Calculated properties

a mean-field microkinetic model on r2SCAN+rVV10//rev-vdW-DF2 (worse than guessing on published processes) predicts that thermal ALD of Cu on Cu(111) from [Cu(iPr-amd)]2, then HI, then H2 (doses: 10 Pa for 2 s then 100 Pa for 10 s then 100 Pa for 10 s, with 5 s purges, iPr-amd: N,N'-diisopropylacetamidinate) (remark: this model missed its lab check; the precursor already loosens a ligand as it lands; the model has no sink for the precursor's carbon, so any that stays limits growth; unlimited, CVD-like growth from an endless supply of gas, with solid C favoured) has a net Cu growth per cycle (300 °C) of 110000 atoms/nm² and a net Cu growth per cycle (400 °C) of 200000 atoms/nm².